DFT results

YMn2Ge2C in P4/mmm, tetragonal (strained +2.25% in shear between [100] and [001]) was studied in PBE, where its avg. NN distance rNN equals 2.250 angstrom, its shortest Mn–neighbor distance in the first coordination shell equals 1.958 angstrom and its longest Mn bond length in the first coordination shell equals 1.959 angstrom.

cubic LaAlO3 in Pm-3m, cubic ((001)-plane biaxial strain: +1%, cell clamped out of plane) was studied in PBEsol, where its avg. NN distance rNN equals 2.050 angstrom, its shortest Al–neighbor distance in the first coordination shell equals 1.884 angstrom and its longest Al bond length in the first coordination shell equals 1.902 angstrom.

Within PBE, Ga3Al2P5 in I-4m2 (on the lattice of Ga3Al2As5) is found to have an avg. NN distance rNN of 2.485 angstrom and a ⟨d⟩ from the P site to its 4 NNs of 2.487 angstrom.

Within PBE, Heusler MgNi2In ((001)-plane biaxial strain: +1.5%, cell clamped out of plane) is found to have an avg. NN distance rNN of 2.706 angstrom, a shortest In–neighbor distance in the first coordination shell of 2.706 angstrom and a longest In bond length in the first coordination shell of 2.706 angstrom.

BN in Fmm2 (-3% uniaxial strain along [010], other dimensions held) was studied in rev-vdW-DF2, where its avg. NN distance rNN equals 1.450 angstrom, its shortest N–neighbor distance in the first coordination shell equals 1.450 angstrom and its longest N bond length in the first coordination shell equals 1.450 angstrom.

Fe4Ni in Fmmm, orthorhombic ((001)-plane biaxial strain: -1.5%, cell clamped out of plane) was studied in LDA, where its avg. NN distance rNN equals 2.342 angstrom, its shortest Ni–neighbor distance in the first coordination shell equals 2.342 angstrom and its longest Ni bond length in the first coordination shell equals 2.362 angstrom.

Within PBEsol, Ti3Fe3Sn2 in P-6m2 (on the lattice of Mn3Fe3Sn2) is found to have an avg. NN distance rNN of 2.564 angstrom and a ⟨d⟩ from the Ti site to its 12 NNs of 2.645 angstrom.

Within PBE+D3(BJ), SnTiNb2S8 in P3m1, trigonal (same cell size and shape as SnZrNb2S8) is found to have an avg. NN distance rNN of 2.496 angstrom and a ⟨d⟩ from the Ti site to its 6 NNs of 2.443 angstrom.

InGaSeTe in Fmmm, orthorhombic (uniaxial strain ∥ [100]: +3.6%, transverse dimensions constant) was studied in PBE, where its avg. NN distance rNN equals 2.775 angstrom, its shortest Ga–neighbor distance in the first coordination shell equals 2.480 angstrom and its longest Ga bond length in the first coordination shell equals 2.701 angstrom.

Hf3VS8 in P2/m, monoclinic (uniaxial strain ∥ [010]: +2%, transverse dimensions constant) was studied in PBE+D3(BJ), where its avg. NN distance rNN equals 2.485 angstrom, its shortest V–neighbor distance in the first coordination shell equals 2.421 angstrom and its longest V bond length in the first coordination shell equals 2.432 angstrom.

MnRuNiGe in F-43m, cubic (same cell size and shape as MnCoNiGe) was studied in PBEsol, where its avg. NN distance rNN equals 2.464 angstrom and its ⟨d⟩ from the Ru site to its 8 NNs equals 2.464 angstrom.

InAlS3 in P63/mmc, hexagonal (same cell size and shape as InAlSe3) was studied in LDA, where its avg. NN distance rNN equals 2.541 angstrom and its average first-shell bond length around the S site equals 2.628 angstrom.

Sr2ZrSnO6 in I4/m, tetragonal ((001)-plane biaxial strain: +1.5%, cell clamped out of plane) was studied in r²SCAN, where its avg. NN distance rNN equals 2.191 angstrom, its shortest O–neighbor distance in the first coordination shell equals 2.057 angstrom and its longest O bond length in the first coordination shell equals 2.109 angstrom.

Lu2ScIn9 in P-3m1, trigonal ((11-20)-plane biaxial strain: -2.4%, cell clamped out of plane) was studied in PBE, where its avg. NN distance rNN equals 3.161 angstrom, its shortest In–neighbor distance in the first coordination shell equals 3.149 angstrom and its longest In bond length in the first coordination shell equals 3.262 angstrom.

wurtzite CdO in P63mc (+3% biaxial strain in the (11-20) plane, other dimensions held) was studied in PBEsol, where its avg. NN distance rNN equals 2.237 angstrom, its shortest Cd–neighbor distance in the first coordination shell equals 2.237 angstrom and its longest Cd bond length in the first coordination shell equals 2.251 angstrom.

Within PBEsol, a freestanding sheet of ordered PdSe0.5Te0.5 is found to have an avg. NN distance rNN of 2.504 angstrom, a thickness between the outermost atoms of 2.744 angstrom, a unit cell dimension a of 4.271 angstrom and a ⟨d⟩ from the Pd site to its 8 NNs of 2.780 angstrom.